Ti3O3N2 [No. 36] by r2SCAN => highest phonon frequency 903 cm-1, highest longitudinal phonon frequency at gamma 903 cm-1, mean phonon frequency 406 cm-1, Debye temperature of the mean phonon frequency 780 K, widest phonon gap 0 cm-1, zero point energy 75.6 meV/atom
Ti3Ni4Bi2Sb2 [I-42m] by r2SCAN => electronic permittivity 21.5, ionic permittivity 5.33, refractive index 4.64, birefringence 0.018, reflectance below the gap 0.416, electronic polarisability 43.4 Å³ per formula unit
SrZn2O3 [No. 71], at T = 300 K by r2SCAN => frequency below which heat is carried in 100 nm grains (50%) 94 cm-1, frequency below which heat is carried in 100 nm grains (90%) 296 cm-1
Lu3Al5O12 [No. 230] by r2SCAN => specific heat at 300 K 0.414 J/(g K)
Sm(OH)2Cl [No. 62] by r2SCAN => highest polar longitudinal frequency 3734 cm-1
K2Mo2O7 [No. 2], at T = 300 K by r2SCAN => lattice thermal conductivity 0.92 W/(m K), isotopically pure lattice thermal conductivity 0.92 W/(m K), lattice thermal conductivity in 100 nm grains 0.86 W/(m K), lattice thermal diffusivity 0.46 mm²/s, isochoric heat capacity 1.99 MJ/(m³ K), heat capacity weighted anharmonic linewidth percent of frequency 5.4
In2SnTeO8 [No. 65] by r2SCAN => mean longitudinal polar phonon 63 meV
MgCdS2 [No. 8] by r2SCAN (remark: signs depend on the cell's orientation) => piezoelectric strain coefficient (d31) -2.3 pC/N, piezoelectric strain coefficient (d32) 5.3 pC/N, piezoelectric strain coefficient (d33) -3.0 pC/N, piezoelectric strain coefficient (d35) 6.3 pC/N